First-principles data

- [Pd(C₃H₄N₂)(OH)(H₂O)₂]+ (solvent: water), square planar, singlet, ligand bound by 1 ring N, protonated at ring N; ligand, in any protonation state: imidazole: B3LYP-D4/C-PCM with no outer waters length of the O–H bond to the most positive H atom 0.973 Å, ZPE 360.6 kJ/mol, CN of Pd 4
- the reaction cyclo[C(CH2CH3)CH2CH2CH2CH]* → cyclo[C(CH2CH3)CH2CH2CHCH]* + H* on Ru(10-15): optB88-vdW//rev-vdW-DF2 (remark: not checked against measurements) ΔE_rxn (species adsorbed separately) -0.44 eV
- Ta₄N₃ (No. 139), Ni-on-Ta substitution, an ordered alloy, the lowest of the inequivalent sites: RPBE on r²SCAN geometries (remark: not checked against measurements) solution energy of Ni relative to bulk Ni and bulk Ta 1.21 eV
- a free-standing (010) film of 6 cation layers cut from monoclinic (P21/c) Hf0.5Zr0.5O2, Hf and Zr in alternate planes, at +1.5% biaxial strain, bare: r²SCAN+rVV10 (remark: the same calculation in HSE06 missed its lab check; the k-mesh can miss a band edge) ionization energy from the bulk VBM averaged over both surfaces 8.11 eV
- a-HfO₂ (6.7 OH/nm²), reaction O-H* + Hf(OtBu)4 → O-Hf(OtBu)3* + tBuOH (Hf(OtBu)4 = tetrakis(tert-butoxo)hafnium) at a full inhibitor layer of aniline (bound by aniline + OH* → C6H6N* + H2O; 4.2 per nm²), less one molecule per cell,, 1.19 nm² cell: HSE06-D3(BJ)//r²SCAN+rVV10 (remark: not checked against measurements; a surface atom is drawn up, over an unknown barrier; one patch of a glass that a learned potential made) ΔE, separated reactants → adsorbed products 0.28 eV, energy of the separated products relative to the separated reactants 0.79 eV
- TiSi₂(001) (Strukturbericht C54, clean surface), C atom (bonded to 3 H and Pt, and to Ti of the surface) of intact adsorbed Pt(MeCp)Me3, coverage 0.64 per nm²: PBEsol ΔSCF on r²SCAN+rVV10 geometries (remark: its lab check passed, but had no case like this; the thin slab distorts; the surface is metastable, as it has a lower form; partly dissociated, with a bond stretched by over 18%; at best metastable, as a reacted form is lower) C 1s core-level binding energy (CLBE, Fermi-level reference, aligned to one measured peak) 284.47 eV
- borophosphosilicate glass with three B and two P to 14 Si (modelled as Si28B6P4O75), one H2O molecule, at one cell's bottleneck, in a ring of 8 Si, 2 B, 1 P and 11 O atoms, centred 2.04 Å from the nearest atom of the undisturbed glass, closest contact H to O 1.58 Å: transition-state theory on r²SCAN+rVV10 (remark: not checked against measurements; the glass is a bond-switching model; may hold only below about 10^2 Pa; a lower path may be missing; uncertain by an order of magnitude or more; a real film may be far more permeable) log10 of that cell's dilute-gas permeability in mol/(m s Pa) at 25 °C -20.0
- reaction CHBrI(g) + e⁻ → CBrI(g) + H⁻(g): B2GP-PLYP-D3(BJ)//ωB97X-D3(BJ) (remark: not checked against measurements) Eth (thermochemical, 0 K) 3.30 eV
- stepped Si(001)-(2×1) with rebonded SB steps, H-terminated except at the reaction site, reaction Si2H6(g) → SiH3* + SiH3* (dissociative adsorption) at two neighbouring rebonded atoms at a step's foot (bare Ge and bare Ge), 4.73 nm² cell: transition-state theory on HSE06-D3(BJ)//r²SCAN+rVV10 (remark: r2SCAN+rVV10 missed its lab check on barriers) log10(k/s⁻¹) from the adsorbed state at 800 °C 10.4, log10(k/s⁻¹) from the adsorbed state at 1000 °C 10.6
- wet-etch step in which aqueous HF and H₃O⁺ together break the Si-O bond of SiH(OSiH₃)₂-OSiH₃ (a cluster representing HSQ), 3 further explicit waters, etchant at 1 mol/L, its parts already together, associative path: ωB97M-V/SMD//B3LYP-D4 (remark: this method missed its lab check) effective activation Gibbs energy at 25 °C (maximum rise above the lowest preceding minimum, reactants included) 75.0 kJ/mol, per-bond log10 TST rate (rate in s⁻¹) for 1 M preassociated etchant at T = 25 °C -0.3
- Q³ α-cristobalite SiO₂(101) surface (4.9 SiOH nm⁻²), band of the symmetric Si-Cl stretch of Cl bonded to Si (mixed with the skeletal bend at Si bonded to C, two Cl and O; one mode per cell) at the reacting site after the step O-H* + Si(nPr)Cl3 → O-Si(nPr)Cl2* + HCl, 1.6 nm² cell: DFT (PBEsol) (remark: the product may have lower forms) average bond length for the stretching mode 2.059 Å
- Ir (Fm-3m), in tension along [221], other stresses relaxed: DFT (r2SCAN) true stress at 1% elongation 6.16 GPa, true stress at 2.5% elongation 14.3 GPa, true stress at 5% elongation 25.3 GPa
- CN adsorbed on Mo(110) precovered with 10.7 O per nm², 1.12 nm² cell: rev-vdW-DF2 (remark: the layer has a lower arrangement that the search missed) shortest adsorbate-to-substrate C–Mo bond distance 2.04 Å, shortest adsorbate-to-substrate N–Mo bond distance 2.10 Å, C–N bond distance in the adsorbate 1.26 Å
- fluorinated rutile SnO2(110), with 9.3 F per nm², ligand transfer F* + BCl3 → Cl* + BFCl2, which hands Cl to a top Sn atom (originally bonded to 5 O and 1 F), 1.29 nm² cell: r²SCAN+rVV10 (remark: not checked against measurements; sensitive to the slab's thickness) binding energy of the reactant on the surface before reaction (negative if bound) -0.42 eV, net reaction energy including product desorption, relative to the separated reactants -0.83 eV, reaction energy from the separated reactants to the adsorbed products, before desorption -1.14 eV, desorption energy of the gaseous reaction product 0.31 eV
- V₃CP (No. 63), r2SCAN structure, axes a < c < b: LAK ballistic conductance per unit area across the (001) plane 0.758 ×10¹⁵ S/m², ballistic conductance per unit area across the (100) plane 0.672 ×10¹⁵ S/m², ballistic conductance per unit area across the (010) plane 0.449 ×10¹⁵ S/m², ballistic conductance per unit area across the (110) plane 0.652 ×10¹⁵ S/m², ballistic conductance per unit area across the (101) plane 0.710 ×10¹⁵ S/m², ballistic conductance per unit area across the (011) plane 0.675 ×10¹⁵ S/m²
- isolated B⁰–Mn⁰ atom pair, lowest electronic state found, head-on collision, by centre-of-mass energy: scalar-relativistic MP2 (remark: not checked against measurements; far from CCSD(T), as second order isn't enough) distance of closest approach r0 at E = 1 eV 1.332 Å
- amorphous Si₃N₄ surface with 4.3 NH₂ nm⁻² and 4.3 NH nm⁻², reaction Mo(CO)6 → Mo(CO)5* + CO at a full inhibitor layer of butyltrihydroxysilane (bound by Si(nBu)(OH)3 + NH2* → SiC4H11O3* + NH3; 3.4 per nm²), less one molecule per cell,, 1.16 nm² cell, gas at 10 Pa: transition-state theory on r²SCAN+rVV10 (remark: not checked against measurements; from a constrained structure, not a true saddle; its edge-sharing tetrahedra may be unusually reactive; one patch of a glass that a learned potential made; the reference layer relaxed to a lower form; the slab has a lower form; with estimated vibrations) log10(net TOF / s⁻¹) at 150 °C, without competing reactions -10.2, log10(net TOF / s⁻¹) at 250 °C, without competing reactions -8.3, log10(net TOF / s⁻¹) at 350 °C, without competing reactions -7.0
- the reaction WF5* → WF4* + F* on Si-terminated tetragonal WSi2(112): rev-vdW-DF2 (remark: this method puts whole depositions too far uphill) ΔE_rxn (species adsorbed separately) -0.78 eV
- polar orthorhombic Pca2_1 phase of HfO₂ with 12.5% of its cations replaced by La clustered on neighbouring sites and 3.12% of its O sites vacant for charge compensation, stress-free, Hf28La4O62 cell, single domain, axis 1 the long one and 3 along the polarization as counted from fluorite: r²SCAN+rVV10 (remark: not checked against measurements; the polar phase is strongly distorted) piezoelectric coefficient e31 -0.53 C/m², piezoelectric coefficient e32 -1.12 C/m², piezoelectric coefficient e15 0.35 C/m², piezoelectric coefficient e24 1.34 C/m²
- gaseous WCl(NH2), name: amidochlorotungsten: r²SCAN-D4//ωB97X-D3(BJ) (remark: a ground state's spin is unsure) ΔE_elec(triplet − quintet) 0.61 eV
- ligand-exchange equilibrium [TaO(OH)₃(H₂O)₂] + C₆H₆O ⇌ [Ta(C₆H₅O)(OH)₄(H₂O)] + H₂O in water, ligand, in any protonation state: phenolate: PBE0-D3(BJ)/SMD//B3LYP-D4 with no outer waters (remark: not checked against measurements, and ωB97M-V/SMD's mean absolute error on binding constants is 8.1 log units) log Keq at 25 °C 2.6
- gaseous S2F2⁺, doublet, cation of: disulfur difluoride: ωB97X-D3(BJ) zero-point energy correction 0.195 eV
- tetragonal P42/nmc phase of Hf₀.₅Zr₀.₅O₂ with Y (3.12% of cation sites) and Gd (3.12% of cation sites), charge-balanced by vacancies on 1.56% of the O sublattice, stress-free, one quasi-random Hf15Zr15YGdO63 cell: r²SCAN+rVV10 mass density 8.221 g/cc, effective polar phonon wavenumber 200 1/cm
- amorphous phase of In-Ga-Zn-O with 4:1:1 cation stoichiometry, Ga atom (neighbours O at 1.78, 1.84, 1.85 and 1.87 Å; nearest metal Zn at 2.70 Å; 2.51 Å from the defect) at interstitial H (charge 0; as H on metal; nearest metals Zn at 1.8 Å, Zn at 2.3 Å, Zn at 2.3 Å, Ga at 2.3 Å and Ga at 2.5 Å): LAK on r²SCAN geometries (remark: a learned potential made the glass; the structure isn't a minimum in HSE06; the isotropic part lacks core polarization; this form is never the stable one in HSE06) isotropic component of the ⁶⁹Ga hyperfine coupling tensor -45.0 MHz, ⁶⁹Ga principal hyperfine coupling (smallest in magnitude) -43.6 MHz, gallium-69 principal hyperfine parameter A of intermediate magnitude -44.0 MHz, ⁶⁹Ga hyperfine tensor eigenvalue of greatest magnitude -47.4 MHz